crystal	symmetry	system	theory	remark	result
ordered ZrSSe₀.₅Te₀.₅	Pm	sheet, 1 layer	r2SCAN+D3(BJ)-ATM	-	cleavage energy 0.26 J m⁻²
TiGe	P63/mmc	-	DFT (PBE)	-	average volume per atom 21.7 Å3/atom
alpha-PbO2-type GeO2	Pbcn	(001) surface, 9.6 Å film	SCAN	doubtful: it includes the strain energy of another functional's geometry	specific surface energy 1.68 J m⁻²
(110)-oriented chalcopyrite zinc tin diphosphide surface	-	7.9 Å film	SevenNet-0 (machine-learned potential)	-	specific surface energy 0.54 J m⁻²
(112̄0)-oriented 2H-copper scandium oxide surface	-	6.4 Å film	DFT (PBEsol)	-	mean NN distance 1.869 angstrom; separation of the film's two opposite outermost atomic planes 4.745 angstrom; separation of the closest pair of atoms 1.822 angstrom
(001)-oriented Ti₃CN₂ surface	I4/mmm	19.1 Å film	DFT-LDA	-	D(E) averaged from about 0.2 eV below to about 0.2 eV above E_F 0.352 states/eV per atom
(100)-oriented zirconium orthogermanate surface	I4̄m2	7.7 Å film	HSEsol	-	computed energy band gap 4.28 eV
HfSnSi2O8	P1	-	HSE06@PBE	-	computed energy band gap 5.14 eV
ZrTiSe4	P2/m	neutral Se vacancy (next to 2 Ti and 1 Zr), under +2.4% of biaxial strain in the (100) plane, 24-atom cell	r2SCAN meta-GGA	-	D(E) averaged from about 0.4 eV below to about 0.4 eV above E_F 0.367 states/eV per atom
TiMoN₂	P3m1	-	DFT (PBE)	-	D(E) averaged from about 0.4 eV below to about 0.4 eV above E_F 0.491 states/eV per atom
SnPtTe₄	-	(110) film, about 11 Å thick ({100} on the underlying cubic axes)	HSE06 hybrid DFT	doubtful: this k-mesh is coarse for a metal	ionization potential (IP) 5.12 eV
(112̄0)-oriented AgAl surface	P6̄m2	5.9 Å film	DFT (PBE)	-	work function 4.06 eV